Q: What does r2SCAN+rVV10 give for Y2Sc4Te9 [P-3c1, trigonal]?
A: The B/G ratio is 2.27, the longitudinal acoustic velocity is 3.98 km s⁻¹, the transverse sound velocity is 2.10 km s⁻¹, the average elastic wave velocity v_m is 2.34 km s⁻¹, the Debye temperature θ_D is 220 K and the minimum lattice thermal conductivity is 0.45 W m⁻¹ K⁻¹.

Task: estimate the DFT-r2SCAN result for Ba2AuO3 [Cmcm].
Answer: effective mass of electrons 1.20 m₀

Q: What does r2SCAN+U give for Sr4NiTaO8 [Cmmm]?
A: The band gap pressure coefficient is -0.4 meV/GPa, the computed band-gap deformation potential dE_g/d ln V is 0.05 eV, the computed volume deformation potential of the minimum direct band gap is 0.05 eV, the log-log slope of magnetic moment versus volume is 1.16 and the bulk modulus (K) is 128 GPa.

Q: What does DFT-r2SCAN give for NbPd2Au2 [C2/m, monoclinic]?
A: The interband contribution to ε_2 at 0.5 eV is 18, the interband contribution to ε_2 at 0.75 eV is 23, the interband contribution to ε_2 at 1 eV is 39, the interband contribution to ε_2 at 1.25 eV is 39, the interband contribution to ε_2 at 1.5 eV is 31 and the interband contribution to ε_2 at 2 eV is 29.

Q: What does DFT-r2SCAN give for La3CoZn [C2/m, monoclinic]?
A: The Re(ε) at 633 nm is -3.0 and the Im(ε) at 633 nm is 23.

Task: estimate the DFT-r2SCAN result for LaAl4 [I4/mmm, tetragonal].
Answer: 11 component of the elastic stiffness tensor in Voigt notation 95.2 GPa, 12 component of the elastic stiffness tensor in Voigt notation 54.9 GPa, 13 component of the elastic stiffness tensor in Voigt notation 62.2 GPa, 33 component of the elastic stiffness tensor in Voigt notation 112 GPa, 44 component of the elastic stiffness tensor in Voigt notation 33.7 GPa and 66 component of the elastic stiffness tensor in Voigt notation 43.2 GPa

Q: What does DFT-r2SCAN give for Mg6Pd5Sn [Immm]?
A: The width of the photon-energy range with hyperbolic dispersion is 0.00 eV and the interband ε_2 averaged over 800–2500 nm is 33.

Q: What does DFT-r2SCAN give for the Mössbauer hyperfine parameters of 121Sb in In6SbO12 [R-3, rhombohedral]?
A: The Sb Mössbauer isomer shift with respect to InSb is 8.07 mm/s, the Sb quadrupole interaction eQV_zz is -1.91 mm/s, the main component V_zz of the EFG tensor at Sb is 4.35 ×10²¹ V/m² and the asymmetry parameter η of the Sb EFG tensor is 0.00.

Q: What does r2SCAN shifted to the HSE06 gap give for KNa5H6 [C2/m]?
A: The direct absorption edge (α = 1 μm⁻¹) is 4.72 eV, the computed onset–gap separation (E_onset − E_gap) is 0.25 eV, the direct absorption edge (α = 10 μm⁻¹) is 5.24 eV, the 589 nm absorption coefficient due to k-conserving transitions is 0.00 per μm and the η_max of an ideal 0.5 μm thick solar cell (direct transitions only) is 0.0 %.

Q: What does DFT-r2SCAN give for YbAuSi [Imm2, orthorhombic]?
A: The ⟨V_Bader⟩(Yb) is 15.4 Å³, the ⟨V_Bader⟩(Au) is 25.0 Å³ and the ⟨V_Bader⟩(Si) is 18.1 Å³.

Q: What does r2SCAN+rVV10 give for Cs2RbAlSb2 [Ibam]?
A: The Al–Sb nearest-neighbor distance is 2.76 Å, the Rb–Sb nearest-neighbor distance is 3.59 Å and the Cs–Sb nearest-neighbor distance is 3.72 Å.

Q: What does r2SCAN shifted to the HSE06 gap give for CaLaCuSe2S [Cmcm, orthorhombic]?
A: The n (E ∥ a, λ = 589 nm) is 2.85, the refractive index along the b axis at 589 nm is 2.84 and the index of refraction for c-polarized light (589 nm) is 2.86.